DFT results

| formula | system | theory | average AIM (Bader) charge of Sr [e] | average AIM (Bader) charge of Hf [e] | average AIM (Bader) charge of Zr [e] | average AIM (Bader) charge of O [e] |
|---|---|---|---|---|---|---|
| antipolar Pbca-Hf0.5Zr0.5O2 with 3.12% of the host cations replaced by strontium and 1.56% of the oxygen sites left vacant to compensate | epitaxially strained to the (001) plane of the polar phase at -3% biaxial strain, in its own lowest-energy orientation, single Zr16Hf15SrO63 SQS | r2SCAN+rVV10 | 1.59 | 2.72 | 2.68 | -1.35 |
| polar o-Hf0.5Zr0.5O2 with 6.25% of the cations replaced by Sr and 3.12% of the O sites left vacant as compensation | epitaxially strained to the (111) plane of the polar phase at -2% biaxial strain, in its own lowest-energy orientation, single Hf15Zr15Sr2O62 SQS | r2SCAN+rVV10 | 1.60 | 2.72 | 2.67 | -1.36 |